At the RPBE level, a Si dangling bond backed by two C and one N near the nitrided SiO2/4H-SiC(11-20) interface (0.6 Å into the 4H-SiC from interface 2, total charge 0, reaction: Si• + H2O → Si-OH + H) (remark: one path at one site in one model; the bonds that change differ from those named; an end point may not be fully relaxed; the reactants have a lower arrangement; not checked against measurements) shows a ΔE‡ (forward) of 0.80 eV and a ΔE_rxn of 0.33 eV.

According to HSE06, a Si dangling bond (backed by three Si, a centre of the Pb family) near the interface of interface model 2 of SiO2 on Si(001) (1.2 Å into the Si from interface 2, total charge 0, reaction: Si-H + HF → Si-F + H2) (remark: one path at one site in one model; more than one step, with one saddle converged; not checked against measurements) has a ΔE‡ (forward) of 1.65 eV.

According to LC-ωPBE, a regular Si-O bond near the interface of amorphous SiO2 on amorphous InGaZnO4 (0.4 Å into the amorphous InGaZnO4 from interface 1, total charge 0, reaction: among the atoms of Si-O + a free H atom, a step that breaks In-O, In-O and Zn-O and forms In-O, Zn-O, Zn-O and O-H) (remark: one path at one site in one model; a more direct path may be much lower; not checked against measurements) has a ΔE‡ (forward) of 0.31 eV.